[LAK on r2SCAN geometries] low-density a-InGaZnO4 model with ρ = 4.75 g·cm⁻³, Ga atom (neighbours O at 1.84, 1.86, 1.91 and 1.94 Å; nearest metal Ga at 2.81 Å; 4.01 Å from the defect) at an O vacancy with two H 3.0 Å away (charge +1; as H2; the missing O was bonded to 1 Ga and 2 Zn; the metals nearest to the vacant site are Ga at 1.8 Å, Zn at 2.6 Å, Zn at 2.8 Å, In at 3.1 Å and Ga at 3.7 Å) (remark: a learned potential made the glass; the structure isn't a minimum in HSE06; this form is never the stable one in HSE06): net s spin on the atom (in its PAW sphere) = 0.001 electrons, net p spin on the atom (in its PAW sphere) = -0.001 electrons, net d spin on the atom (in its PAW sphere) = 0.002 electrons